Formula  Space group  Method  Result
Y4Ga3Sn  Pmm2, orthorhombic  r2SCAN  4d-projected local density of states at the Fermi level per eV per yttrium atom 0.81; 4s-projected local density of states at the Fermi level per eV per gallium atom 0.008; 4p-projected local density of states at the Fermi level per eV per gallium atom 0.26; 5s-projected local density of states at the Fermi level per eV per tin atom 0.008; 5p-projected local density of states at the Fermi level per eV per tin atom 0.16
C4H4CdN4O6  P2_1/c, monoclinic  r2SCAN+rVV10  average electron effective mass 4.10 m_0
BaGa2Al2  I4/mmm  r2SCAN  stiffness matrix element C11 108 GPa; stiffness matrix element C12 26.4 GPa; stiffness matrix element C13 35.6 GPa; stiffness matrix element C33 98.9 GPa; stiffness matrix element C44 45.6 GPa; stiffness matrix element C66 45.9 GPa
PdGe2  Fm-3m, cubic  r2SCAN  average volume of palladium atoms by Bader partitioning 18.5 Å³; average volume of germanium atoms by Bader partitioning 17.9 Å³